Computed values

At the r2SCAN+rVV10 level, Dy2TeSe2 (Pnma) shows a formation energy per atom of -1.97 eV/atom. At the HSE06 level, Zn₂GaO₂N (P6₃mc) shows a formation energy per atom of -1.21 eV/atom.